[r2SCAN+rVV10] 1L-SnS (SnS-type), at +4% strain along the armchair axis with the other axis held, uniform polarization reversal at fixed lattice, s is the path length over all atoms (remark: not checked against measurements): energy at reaction coordinate s = 0.16 Å with respect to the initial structure = 33.0 meV per 4-atom cell, energy at reaction coordinate s = 0.35 Å with respect to the initial structure = 117.6 meV per 4-atom cell, energy at reaction coordinate s = 0.56 Å with respect to the initial structure = 171.1 meV per 4-atom cell, energy at reaction coordinate s = 0.8 Å with respect to the initial structure = 125.4 meV per 4-atom cell, energy at reaction coordinate s = 1.01 Å with respect to the initial structure = 103.1 meV per 4-atom cell